orthorhombic Ba2LaAcO4Br2 in #38 by HSE06 => computed energy band gap 4.42 eV
orthorhombic intermetallic Nb2WTa5 in #44 by r2SCAN+rVV10 => computed energy band gap 0.00 eV